{"formula": "orthorhombic BaO3", "sg": "Aea2", "xc": "MN15-L", "hole mass (harmonic mean over directions) [m_e]": 2.369}
{"formula": "monoclinic Al2Ga2TeSeS2", "sg": "Cm", "xc": "LDA", "hole mass (harmonic mean over directions) [m_e]": 0.375, "energy of mixing from Ga4TeSeS2 and Al4TeSeS2 in the Cm structure [meV/atom]": -9.071}
{"formula": "trigonal CaGeSeO6", "sg": "P312", "xc": "MS0", "remark": "doubtful", "hole mass (harmonic mean over directions) [m_e]": 5.557}
{"formula": "rhombohedral TlTaF6", "sg": "R-3m", "xc": "PBEsol", "hole mass (harmonic mean over directions) [m_e]": 1.359, "shear modulus (Hill average) [GPa]": 6.74, "Young's modulus (Hill average) [GPa]": 17.97, "elastic constant C11 [GPa]": 33.72, "elastic constant C12 [GPa]": 17.61}